AcKTe2 (No. 194) was studied in r2SCAN+rVV10, where its mean atomic volume equals 41 Å³/atom. InSbTe (No. 164) was studied in isotropic Eliashberg theory in r2SCAN, where its isotropic Eliashberg T_c equals 4.3 K. Hg2Li (No. 180) was studied in r2SCAN meta-GGA, where its mean atomic volume equals 21 Å³/atom. Hf3ZrO8 (P-42m) was studied in r2SCAN meta-GGA, where its total magnetic moment per atom equals 0.0 μB per atom. Within HSE06 hybrid DFT, GaNO2Zn2 (No. 36) is found to have a ΔE_f of -1.2 eV/atom. Lu2S2Se (No. 71) was studied in r2SCAN+rVV10, where its crystallographic density D_x equals 6.50 g cm⁻³, its signed distance to the hull of all other phases (positive above) equals 4 meV per atom and its cohesion energy equals 5.86 eV/atom. Within HSE06, on the structure from r2SCAN, of the electrons alone, at long wavelengths, F8HoTa (No. 66) is found to have a refractive index from the HSE06 hybrid functional of 1.414 and a birefringence at the HSE06 level of 0.040. The (10-10) face of Ir2Sn3 (No. 164) was studied in r2SCAN meta-GGA, where its surface energy σ equals 0.7 J/m². Within r2SCAN meta-GGA, IrS6ScY2 (No. 14) is found to have a compression modulus of 96 GPa. Within r2SCAN+rVV10, (ClF2)(PF6) (C2/c) is found to have a G of 7 GPa and an elastic modulus of 17 GPa. Within r2SCAN meta-GGA, AuB2Be4Cu9S20Si4 (No. 1) is found to have a total magnetic moment per atom of 0.0 μB per atom. AlSiS (R-3m) was studied in r2SCAN+rVV10, where its total magnetic moment per atom equals 0.0 μB per atom. Within Boltzmann equation in PET-MAD, on a structure that the potential relaxed and DFT didn't, O5PV (No. 129) (temperature: 300) is found to have a ratio of coherences' conductivity κ_C to total lattice thermal conductivity at room temperature (Boltzmann equation, machine-learned force field) of 5.61 %, a fractional four-phonon scattering rate Γ_4/Γ_tot of heat-carrying phonons at room temperature from the Boltzmann transport equation (BTE) using an ML interatomic potential of 14.5 %, a mean free path above which phonons carry half of the heat at room temperature (Boltzmann transport, machine-learned potential) of 8.2 nm, a lattice thermal conductivity along the a axis at room temperature from the Boltzmann transport equation with a machine learning interatomic potential of 9.92 W/mK, a phononic thermal conductivity κ_ph parallel to the crystallographic b axis at room temperature from the BTE with a machine learning potential (MLP) of 9.92 W/mK and a κ_L,c(300 K) from MLIP + phonon BTE of 0.96 W/mK. Within r2SCAN+U+rVV10, V2O5 (P4/n) is found to have a crystallographic density D_x of 3.58 g cm⁻³ and a signed distance to the hull of all other phases (positive above) of -57 meV per atom. In the lab, V2O5 (orthorhombic, Pmmn) shows a density of 3.35 g/cm³ (theoretical density). Within optB88-vdW, Bi2Na4O (No. 10) is found to have a mean atomic volume of 23 Å³/atom. Within HSE06 hybrid DFT, Cs2LiTaO4 (Cmc21) is found to have a computed minimum direct energy gap of 5.61 eV, a computed band gap in the presence of spin-orbit coupling of 5.60 eV, a crystallographic density D_x of 5.13 g cm⁻³ and a signed distance to the hull of all other phases (positive above) of 2 meV per atom.